Calculated properties

According to r2SCAN, for the best-conducting or the mean polarisation, Ba2Sr2Tl (space group I4/mmm) has a lowest plasmon excitation energy (polarization-averaged or polarized along the best-conducting direction) of 7.04 eV. According to r2SCAN, for the best-conducting or the mean polarisation, KTlC4 (space group P-3m1) (remark: above a zero of ε1 at 1.37 eV that is too damped to count) has a lowest plasmon excitation energy (polarization-averaged or polarized along the best-conducting direction) of 6.84 eV. At the PBE, for the best-conducting or the mean polarisation level, TlPd2Te2 (space group I4/mmm) (wavelength: 633, thickness: 10) shows a lowest plasmon excitation energy (polarization-averaged or polarized along the best-conducting direction) of 1.57 eV. According to r2SCAN, for the best-conducting or the mean polarisation, ullmannite-type PdSbSe has a lowest plasmon excitation energy (polarization-averaged or polarized along the best-conducting direction) of 6.22 eV. At the r2SCAN+rVV10, for the best-conducting or the mean polarisation level, Hg4TaCl6 (space group Ama2) shows a lowest plasmon excitation energy (polarization-averaged or polarized along the best-conducting direction) of 2.18 eV. At the r2SCAN, for the best-conducting or the mean polarisation level, Cs2Au (space group Cmcm) shows a lowest plasmon excitation energy (polarization-averaged or polarized along the best-conducting direction) of 1.48 eV. According to PBEsol, for the best-conducting or the mean polarisation, BaPtBi (space group P2_13) (wavelength: 633, thickness: 10) has a lowest plasmon excitation energy (polarization-averaged or polarized along the best-conducting direction) of 10.53 eV. According to PBEsol, for the best-conducting or the mean polarisation, Au2GaAl3 (space group Pn-3m) (wavelength: 633, thickness: 10) (remark: above a zero of ε1 at 1.89 eV that is too damped to count) has a lowest plasmon excitation energy (polarization-averaged or polarized along the best-conducting direction) of 15.78 eV. According to r2SCAN, for the best-conducting or the mean polarisation, Zr3Ta2C5 (space group R-3m) has a lowest plasmon excitation energy (polarization-averaged or polarized along the best-conducting direction) of 17.61 eV. At the r2SCAN, for the best-conducting or the mean polarisation level, Hf2MoB6 (space group R-3m) (remark: above a zero of ε1 at 1.85 eV that is too damped to count) shows a lowest plasmon excitation energy (polarization-averaged or polarized along the best-conducting direction) of 22.80 eV. At the r2SCAN, for the best-conducting or the mean polarisation level, LuTa2B6 (space group P6/mmm) shows a lowest plasmon excitation energy (polarization-averaged or polarized along the best-conducting direction) of 22.42 eV. At the PBEsol, for the best-conducting or the mean polarisation level, CaCu4Al (space group Cmmm) (wavelength: 800, thickness: 10) shows a lowest plasmon excitation energy (polarization-averaged or polarized along the best-conducting direction) of 12.33 eV. At the r2SCAN, for the best-conducting or the mean polarisation level, SrCuGa (space group P6_3/mmc) shows a lowest plasmon excitation energy (polarization-averaged or polarized along the best-conducting direction) of 11.33 eV. According to r2SCAN+rVV10, for the best-conducting or the mean polarisation, Ta2AlC MAX phase (space group P63/mmc) (wavelength: 633, thickness: 10) has a lowest plasmon excitation energy (polarization-averaged or polarized along the best-conducting direction) of 21.45 eV. At the PBEsol, for the best-conducting or the mean polarisation level, Mg2Ag2In (space group R3m) (wavelength: 300, thickness: 10) shows a lowest plasmon excitation energy (polarization-averaged or polarized along the best-conducting direction) of 10.82 eV. At the r2SCAN+rVV10, for the best-conducting or the mean polarisation level, CrB-type zirconium monosilicide shows a lowest plasmon excitation energy (polarization-averaged or polarized along the best-conducting direction) of 18.28 eV.